According to r²SCAN+rVV10 with HSE06 band edges, Ge₂Sb₂Te₅ (0001) (P3̄m1) grown on TiO₂ (101) (I4₁/amd) has a valence-band offset (Ge₂Sb₂Te₅ minus TiO₂) of 3.27 eV and a conduction-band offset (Ge₂Sb₂Te₅ minus TiO₂) of 0.01 eV.
At the r²SCAN level, crystalline Nb3TaC4 on amorphous ZrO2 (remark: a learned potential made the glass; this method failed its lab check) shows an effective work function (EWF) of 4.059 eV.
At the r²SCAN+rVV10 level, a film of TiSi (001) (Pnma) on SnS₂ (0001) (P3̄m1) (remark: this method failed a lab check: work of separation) shows a work of separation of 1.60 J m⁻².
At the r²SCAN with hybrid band edges level, the Hf₀.₉Si₀.₁O₂/4H-SiC heterojunction (remark: a learned potential made the glass; this method failed a lab check: barrier for electrons) shows an electron tunneling barrier of 1.10 eV.